1. β-Si3N4(0001) with 6.0 NH2 and 6.0 NH per nm², after adding 5.3 HCl per nm², one impact of a neutral 25 eV Ar atom, incident along the normal, aimed at a point 0.1 Å from the highest Si atom, on a line that passes 1.22 Å from H 4.1 Å above the top and 0.33 Å from H 3.1 Å above the top, slab at 0 K: PBEsol on r2SCAN geometries (remark: not checked against measurements; a longer run might end differently; an atom too slow to escape was removed all the same; one trajectory, not a mean) reaction energy for initial slab + free projectile → relaxed slab + outgoing species at rest 5.33 eV
2. amorphous SiO2 with 1.4 free OH per nm², one impact of a neutral 5 eV Cl atom, incident along the normal, on a line that passes 0.34 Å from O 0.6 Å below the top and 1.46 Å from Si 1.2 Å below the top, slab at 0 K: RPBE on r2SCAN geometries (remark: not checked against measurements; one trajectory, not a mean; a learned potential made the glass) irreversible energy change: relaxed slab with the Cl and all ejecta at rest, over the untouched slab and the free projectile -0.21 eV
3. (100)-oriented Si slab with a 2×1 reconstruction and every dimer atom singly terminated by Cl, one impact of a neutral 25 eV He atom, 0° incidence (along the normal), aimed 0.1 Å from the top Si atom, passing an Cl 1.9 Å above the top at 0.75 Å and an Si at the top at 0.10 Å, slab temperature 0 K: r2SCAN+rVV10 on r2SCAN geometries (remark: not checked against measurements; one trajectory, not a mean) reaction energy for initial slab + free projectile → relaxed slab + outgoing species at rest 3.86 eV
4. clean W(100), one impact of a neutral 15 eV He atom, normal incidence, impact parameter 1.18 Å to a topmost W and 1.37 Å to a second W 1.5 Å below the top, T = 0 K: RPBE on r2SCAN geometries (remark: not checked against measurements; a longer run might end differently; one trajectory, not a mean; too near zero to tell its sign) irreversible energy change: relaxed slab with the He and all ejecta at rest, over the untouched slab and the free projectile 0.10 eV
5. hydroxylated monoclinic HfO2(-111), with 2.3 terminal OH and 2.3 bridging OH per nm², after adding 6.1 HF per nm², one impact of a neutral 25 eV Ar atom, impinging along the normal, aimed 0.1 Å from the highest Hf, with the line 1.56 Å from an H atom 0.9 Å over the top and 1.62 Å from an H atom 0.8 Å over the top, surface at 0 K: RPBE on r2SCAN geometries (remark: not checked against measurements; a longer run might end differently; one trajectory, not a mean) reaction energy for initial slab + free projectile → relaxed slab + outgoing species at rest 3.46 eV
6. substrate-free graphene, one impact of a neutral 50 eV Ar atom, normal incidence, impact line 0.76 Å from one top C atom and 0.86 Å from another top C atom, slab at 0 K: r²SCAN (remark: not checked against measurements; one trajectory, not a mean) reaction energy for initial slab + free projectile → relaxed slab + outgoing species at rest 10.64 eV